At the r2SCAN+rVV10 level, Sn2SiTe6 [P-1] shows a volumetric mass density of 5.96 g/cm3, an energy relative to the most stable decomposition products of 25 meV/atom, an atomization energy per atom of 3.12 eV atom⁻¹ and an electronic DOS g(E_F) of 0.37 per eV per atom.
According to r2SCAN+rVV10, trigonal CdSb₄Te₄ [P-3m1] has a volumetric mass density of 6.43 g/cm3, an energy relative to the most stable decomposition products of 34 meV/atom, an atomization energy per atom of 2.66 eV atom⁻¹ and an electronic DOS g(E_F) of 0.11 per eV per atom.
According to r2SCAN+rVV10, trigonal Sn₃SbAs [P-3m1] has a volume per atom of 27.7 Å3/atom.
Experimentally, VNiLiO4 (spinel, Fd-3m) has a density of 4.328 g/cm³ (X-ray density). At the r2SCAN+U level, monoclinic VNiLiO₄ [C2/c] shows a volumetric mass density of 4.36 g/cm3.
At the DFT-r2SCAN level, trigonal Y₄B₃ [P-31m] shows a formation energy from the elements of -0.36 eV atom⁻¹.
According to DFT-r2SCAN, hexagonal Mn₃VHf₂ [P6₃/mmc] has a total magnetic moment per atom of 0.61 μB per atom.
According to DFT-r2SCAN, trigonal HfFeTe₂ [P3m1] has a volume per atom of 27.9 Å3/atom.
According to r2SCAN+U, Fe9F31 [P1] has a formation energy from the elements of -2.33 eV atom⁻¹.
At the DFT-r2SCAN level, tetragonal BeIrFe₂ [P4/nmm] shows a formation energy from the elements of -0.17 eV atom⁻¹.
At the DFT-HSE06 level, orthorhombic Mn₃Cs₂S₄ [Ibam] shows a maximum local magnetic moment of 4.30 μ_B, a saturation magnetisation μ_0M_s of 0.00 T and an E(lowest non-FM order) − E(FM) of -180 meV per magnetic atom.
At the r2SCAN+U level, BaCoPtO4 [P-1] (remark: the magnetic order is undecided) shows a maximum local magnetic moment of 1.78 μ_B, a saturation magnetisation μ_0M_s of 0.00 T and an E(lowest non-FM order) − E(FM) of -1 meV per magnetic atom.
According to DFT-r2SCAN, hexagonal Ga₄Cr₈CN₃ [P6₃/mmc] has a modulus of rigidity of 104 GPa and a modulus of elasticity in tension of 251 GPa.
According to DFT-HSE06, Cu3AsO4 [I-42m] has a calculated energy gap of 0.41 eV.
At the r2SCAN+rVV10 level, rhombohedral SnHg₃Ru [R-3m] shows a total magnetic moment per atom of 0.00 μB per atom.
According to DFT-r2SCAN, tetragonal CoFe₃B₃ [I-4m2] has a total magnetic moment per atom of 0.97 μB per atom.
At the DFT-r2SCAN level, orthorhombic Zr₃InN₅ [Pmma] shows a formation energy from the elements of -1.36 eV atom⁻¹.